| Formula | Symmetry | System | Functional | Remark | Defect formation energy [eV] |
|---|---|---|---|---|---|
| BaMgAu2Ga | I-4m2 | neutral Au vacancy, 25-atom cell, from the pure elements | optB88-vdW | doubtful: it includes the strain energy of another functional's geometry | 1.47 |
| SrZr$_{2}$Pt$_{2}$ | I4/mmm | neutral Pt vacancy (VPt), 25-atom cell, from the pure elements | r2SCAN+rVV10 | - | 4.95 |
| Ba$_{6}$Mg$_{2}$In | Fmmm | neutral Ba vacancy (VBa) (next to 9 Ba, 2 In and 2 Mg), 27-atom cell, from the pure elements | BEEF-vdW | doubtful: it includes the strain energy of another functional's geometry | 1.52 |
| MgIrO$_{4}$ | P2$_{1}$/c | neutral O self-interstitial (O$_{\mathrm{i}}$), 24-atom cell, from the pure elements | r2SCAN meta-GGA | - | 1.84 |
| ScZrRuGa | P4mm | neutral O in an interstitial position (O$_{\mathrm{i}}$), 32-atom cell, from the pure elements | optPBE-vdW | doubtful: it includes the strain energy of another functional's geometry | -3.34 |
| Sr$_{2}$ZnAsBi | Cmc2$_{1}$ | neutral Bi vacancy (VBi), 30-atom cell, from the pure elements | r2SCAN+D3(BJ)+SOC | doubtful: it includes the strain energy of another functional's geometry | 3.03 |
| Hf$_{5}$ZrC$_{3}$N$_{3}$ | Amm2 | neutral Zr-on-Hf antisite defect (ZrHf) (next to 4 C and 2 N), 24-atom cell, from the pure elements | vdW-DF-cx | doubtful: it includes the strain energy of another functional's geometry | 0.13 |
| RuCu$_{4}$Al$_{10}$ | I4/mmm | neutral C in an interstitial position (C$_{\mathrm{i}}$), 30-atom cell, from the pure elements | r2SCAN meta-GGA | doubtful: a reported test of magnetic order or of stability may not show what is said of it | 1.29 |
| TaRuPt$_{2}$ | P4/mmm | neutral Pt-on-Ru antisite defect (PtRu), 32-atom cell, from the pure elements | r2SCAN meta-GGA | - | -0.28 |
| Bi3AsSe2 | C2/c | neutral Bi vacancy (site 2 of 2), 36-atom cell, from the pure elements | r2SCAN meta-GGA | doubtful: the cells may differ in a second way, such as a distortion that only some of them made, so their differences needn't come from the stated change | -0.89 |
| In$_{4}$Ga$_{2}$AlP$_{7}$ | Cm | neutral Ga vacancy (VGa) (site 1 of 2), 42-atom cell, from the pure elements | vdW-DF-cx | doubtful: it includes the strain energy of another functional's geometry | 4.33 |
| Ti$_{3}$GeN$_{2}$ | P6$_{3}$/mmc | neutral Ge vacancy (VGe), 48-atom cell, from the pure elements | r2SCAN meta-GGA | - | 1.81 |